First-principles data

With r²SCAN+D3(BJ), we obtain for Be$_{2}$RuH$_{6}$ (space group Fm$\bar{3}$m) (remark: without LO-TO splitting) an ω$_{max}$(Γ) of 2299 1/cm.
With WC, we obtain for NaInSnF$_{6}$ (space group P312) (remark: without LO-TO splitting) an ω$_{max}$(Γ) of 501 1/cm.
With hybrid DFT (HSE06), we obtain for Ta5Mo (space group P-3m1) (remark: without LO-TO splitting) an ω$_{max}$(Γ) of 203 1/cm.
Calculations on OsGa3 (space group P42/mnm) (+1.2% biaxial strain in the (001) plane) with DFT (PBEsol) (remark: without LO-TO splitting) yield an ω$_{max}$(Γ) of 293 1/cm.
With DFT (PBEsol), we obtain for Al$_{2}$In$_{3}$P$_{4}$Sb (space group R3m) (remark: without LO-TO splitting) an ω$_{max}$(Γ) of 415 1/cm.
Calculations on Zr$_{2}$S$_{2}$SeTe (space group P3m1) (biaxially strained by +0.5% in the (0001) plane) with rVV10 (remark: without LO-TO splitting) yield an ω$_{max}$(Γ) of 300 1/cm.
Calculations on LaPtSn$_{2}$Si (space group I4mm) with DFT (r2SCAN) (remark: without LO-TO splitting) yield an ω$_{max}$(Γ) of 371 1/cm.
Calculations on AsSeCl (space group R3m) with r²SCAN+D3(BJ) (remark: without LO-TO splitting) yield an ω$_{max}$(Γ) of 284 1/cm.
Calculations on ZnInGa3 (space group Cm) with hybrid DFT (HSE06) (remark: without LO-TO splitting) yield an ω$_{max}$(Γ) of 222 1/cm.
With DFT (PBEsol), we obtain for Sr$_{2}$Au (space group Pnnm) (remark: without LO-TO splitting) an ω$_{max}$(Γ) of 131 1/cm.
With DFT (r2SCAN), we obtain for MgAuF$_{4}$ (space group P2$_{1}$/c) (remark: without LO-TO splitting) an ω$_{max}$(Γ) of 491 1/cm.
With DFT (PBEsol), we obtain for β-PdCu (under 16 GPa) (remark: without LO-TO splitting) an ω$_{max}$(Γ) of 259 1/cm.